DFT results

DFT (r2SCAN) predicts that a Ga atom (bonded to 4 O; 3.54 Å from the defect) at an O vacancy holding two H (charge 0; as two H on metals; the missing O was bonded to 1 Ga and 3 Zn; nearest metals Zn at 2.0 Å, Zn at 2.1 Å, Ga at 2.6 Å, Zn at 2.8 Å and Zn at 3.3 Å) in amorphous indium gallium zinc oxide with an atomic ratio of In:Ga:Zn = 1:3:6 (remark: not checked against measurements; a learned potential made the glass; with the core hole its sign may differ) has an initial-state chemical shift of the Ga 1s binding energy from its mean in the defect-free film of 0.01 eV and a Ga 1s BE shift (initial state only, same atom, defective minus pristine) of 0.05 eV.

DFT (r2SCAN) predicts that a Ga atom (bonded to 4 O; 2.81 Å from the defect) at an O vacancy holding one H (charge -1; as H on metal; the missing O was bonded to 2 Ga and 1 Zn; nearest metals Ga at 1.6 Å, Zn at 1.6 Å, Ga at 1.9 Å, Zn at 3.6 Å and Ga at 3.8 Å) in amorphous InGaZnO₄ (a-InGaZnO₄) (remark: not checked against measurements; a learned potential made the glass; metals trap two of the electrons, and in HSE06 such forms are almost never as stable as charge +1; includes a lasting rearrangement of the glass; without the cell's charged background, about 0.2 eV higher per unit of positive charge; with the core hole its sign may differ) has an initial-state chemical shift of the Ga 1s binding energy from its mean in the defect-free film of -0.10 eV and a Ga 1s BE shift (initial state only, same atom, defective minus pristine) of -0.08 eV.

DFT (r2SCAN) predicts that a Ga atom (bonded to 4 O; 3.73 Å from the defect) at an O vacancy holding two H (charge 0; as two H on metals; the missing O was bonded to 2 In, 1 Ga and 1 Zn; nearest metals In at 1.8 Å, Ga at 2.1 Å, Zn at 2.4 Å, In at 2.4 Å and In at 3.4 Å) in amorphous indium gallium zinc oxide with an atomic ratio of In:Ga:Zn = 2:3:1 (remark: not checked against measurements; a learned potential made the glass; with the core hole its sign may differ) has an initial-state chemical shift of the Ga 1s binding energy from its mean in the defect-free film of -0.20 eV and a Ga 1s BE shift (initial state only, same atom, defective minus pristine) of -0.03 eV.

DFT (r2SCAN) gives a Ga atom (bonded to 5 O; 2.42 Å from the defect) at an O vacancy holding two H (charge +2; as one H on metal and a hydroxyl; the missing O was bonded to 1 In, 1 Ga and 2 Zn; nearest metals Ga at 1.7 Å, Zn at 2.1 Å, Zn at 2.3 Å, In at 2.8 Å and Ga at 3.5 Å) in amorphous indium gallium zinc oxide with an atomic ratio of In:Ga:Zn = 1:3:2 (remark: not checked against measurements; a learned potential made the glass; without the cell's charged background, about 0.2 eV higher per unit of positive charge; with the core hole its sign may differ) an initial-state chemical shift of the Ga 1s binding energy from its mean in the defect-free film of 0.62 eV and a Ga 1s BE shift (initial state only, same atom, defective minus pristine) of 0.45 eV.

DFT (r2SCAN) predicts that a Ga atom (with a share of the trapped electrons; neighbours O at 1.88, 1.88 and 1.93 Å; nearest metal Ga at 2.68 Å; 1.57 Å from the defect) at an O vacancy (charge 0; the missing O was bonded to 2 Ga and 1 Zn; nearest metals Ga at 1.6 Å, Ga at 1.6 Å, Zn at 2.4 Å, Zn at 3.2 Å and Zn at 3.6 Å) in amorphous indium gallium zinc oxide with an atomic ratio of In:Ga:Zn = 1:1:2 (remark: not checked against measurements; a learned potential made the glass; with the core hole its sign may differ) has an initial-state chemical shift of the Ga 1s binding energy from its mean in the defect-free film of 0.10 eV and a Ga 1s BE shift (initial state only, same atom, defective minus pristine) of 0.36 eV.

DFT (r2SCAN) predicts that a Ga atom (neighbours O at 1.84, 1.88 and 1.93 Å; H at 1.59 Å; nearest metal Zn at 3.02 Å; 1.59 Å from the defect) at interstitial H (charge -1; as H on metal; nearest metals Ga at 1.6 Å, In at 2.2 Å, Zn at 2.5 Å, In at 3.4 Å and Ga at 3.5 Å) in amorphous indium gallium zinc oxide with an atomic ratio of In:Ga:Zn = 1:1:4 (remark: not checked against measurements; a learned potential made the glass; usually not the lowest form at this charge; includes a lasting rearrangement of the glass; without the cell's charged background, about 0.2 eV higher per unit of positive charge; with the core hole its sign may differ) has an initial-state chemical shift of the Ga 1s binding energy from its mean in the defect-free film of 0.51 eV and a Ga 1s BE shift (initial state only, same atom, defective minus pristine) of 0.33 eV.

DFT (r2SCAN) predicts that a Ga atom (bonded to 5 O; 3.78 Å from the defect) at an O vacancy holding two H (charge +2; as one H on metal and a hydroxyl; the missing O was bonded to 4 Ga; nearest metals Ga at 1.8 Å, Ga at 2.0 Å, Ga at 2.2 Å, Ga at 2.2 Å and Ga at 3.3 Å) in amorphous In-Ga mixed oxide with a molar In-to-Ga ratio of 1:2 (remark: not checked against measurements; a learned potential made the glass; without the cell's charged background, about 0.2 eV higher per unit of positive charge; with the core hole its sign may differ) has an initial-state chemical shift of the Ga 1s binding energy from its mean in the defect-free film of 0.01 eV and a Ga 1s BE shift (initial state only, same atom, defective minus pristine) of 0.02 eV.

DFT (r2SCAN) predicts that a Ga atom (bonded to 5 O; 3.42 Å from the defect) at interstitial H (charge -1; as H on metal; nearest metals Ga at 1.7 Å, Ga at 1.8 Å, Ga at 2.6 Å, Ga at 3.2 Å and Ga at 3.4 Å) in amorphous Ga₂O₃ (a-Ga₂O₃) (remark: not checked against measurements; a learned potential made the glass; usually not the lowest form at this charge; without the cell's charged background, about 0.2 eV higher per unit of positive charge; with the core hole its sign may differ) has an initial-state chemical shift of the Ga 1s binding energy from its mean in the defect-free film of -0.11 eV and a Ga 1s BE shift (initial state only, same atom, defective minus pristine) of -0.05 eV.

DFT (r2SCAN) gives a Ga atom (bonded to 4 O; 3.48 Å from the defect) at an O vacancy (charge 0; the missing O was bonded to 3 In; nearest metals In at 1.7 Å, In at 1.9 Å, In at 2.6 Å, Ga at 3.4 Å and Ga at 3.5 Å) in amorphous In-Ga oxide (In:Ga = 1:1) (remark: not checked against measurements; a learned potential made the glass; with the core hole its sign may differ) an initial-state chemical shift of the Ga 1s binding energy from its mean in the defect-free film of -0.01 eV and a Ga 1s BE shift (initial state only, same atom, defective minus pristine) of 0.17 eV.

DFT (r2SCAN) gives a Ga atom (with a share of the trapped electrons; neighbours O at 1.90, 1.91 and 2.09 Å; nearest metal Ga at 2.54 Å; 1.79 Å from the defect) at an O vacancy holding one H (charge -1; as H on metal; the missing O was bonded to 2 Ga and 1 Zn; nearest metals Ga at 1.2 Å, Ga at 1.8 Å, Zn at 2.5 Å, Ga at 3.3 Å and Ga at 3.3 Å) in amorphous Ga-Zn mixed oxide with a molar Ga-to-Zn ratio of 5:1 (remark: not checked against measurements; a learned potential made the glass; metals trap two of the electrons, and in HSE06 such forms are almost never as stable as charge +1; without the cell's charged background, about 0.2 eV higher per unit of positive charge; with the core hole its sign may differ) an initial-state chemical shift of the Ga 1s binding energy from its mean in the defect-free film of -0.46 eV and a Ga 1s BE shift (initial state only, same atom, defective minus pristine) of -0.43 eV.

DFT (r2SCAN) gives a Ga atom (bonded to 4 O; 3.53 Å from the defect) at an O vacancy holding two H (charge 0; as two H on metals; the missing O was bonded to 3 Ga; nearest metals Ga at 1.8 Å, Ga at 2.0 Å, Ga at 2.4 Å, Ga at 2.8 Å and Zn at 3.2 Å) in amorphous indium gallium zinc oxide with an atomic ratio of In:Ga:Zn = 1:4:1 (remark: not checked against measurements; a learned potential made the glass; with the core hole its sign may differ) an initial-state chemical shift of the Ga 1s binding energy from its mean in the defect-free film of 0.15 eV and a Ga 1s BE shift (initial state only, same atom, defective minus pristine) of -0.06 eV.

DFT (r2SCAN) predicts that a Ga atom (bonded to 4 O; to 5 O without the defect; 2.27 Å from the defect) at an O vacancy (charge +2; the missing O was bonded to 2 In, 1 Ga and 1 Zn; nearest metals In at 2.2 Å, Ga at 2.3 Å, In at 2.3 Å, Zn at 2.9 Å and Zn at 3.4 Å) in amorphous indium gallium zinc oxide with an atomic ratio of In:Ga:Zn = 2:1:3 (remark: not checked against measurements; a learned potential made the glass; includes a lasting rearrangement of the glass; without the cell's charged background, about 0.2 eV higher per unit of positive charge; with the core hole its sign may differ) has an initial-state chemical shift of the Ga 1s binding energy from its mean in the defect-free film of -0.34 eV and a Ga 1s BE shift (initial state only, same atom, defective minus pristine) of -0.17 eV.